Compound  System  Functional  Remark  Log10 of the reaction probability per collision from the gas (300 °C, if the layer doesn't block it)
bond-breaking step N2H4* → NH2NH* + hydrogen adatom on rhodium (111) with a preadsorbed CH2CHCH2 density of 3.0 nm⁻²  slab cell with a surface area of 1.01 nm²  harmonic transition-state theory on RPBE//rev-vdW-DF2  any barrier to entering the layer is left out  -11.6
transfer of one hydrogen atom from HCOOH* to the surface, leaving HCOO*, on Ru(0001) initially covered with 1.3 EtCp groups/nm²  slab cell with a surface area of 1.59 nm²  harmonic transition-state theory on r²SCAN+rVV10//rev-vdW-DF2  the same calculation in rev-vdW-DF2 missed its lab check on clean surfaces' barriers; any barrier to entering the layer is left out  0.0
reaction Mo(CH2CHCH2)Cp(CO)2* → Mo(CH2CHCH2)Cp(CO)* + CO* on Mo(110) precovered with 4.6 H per nm²  slab cell with a surface area of 1.75 nm²  harmonic transition-state theory on RPBE//rev-vdW-DF2  may be too fast, as any rise to the separated fragments isn't counted  0.0
the reaction HCOOH* → HCOO* + H* on Ir(111) precovered with 11.6 F per nm²  1.03 nm² cell  harmonic transition-state theory on r²SCAN+rVV10//rev-vdW-DF2  the same calculation in rev-vdW-DF2 missed its lab check on clean surfaces' barriers; the barrier may be too high, as the path starts above the reactants' lowest state; any barrier to entering the layer is left out  0.0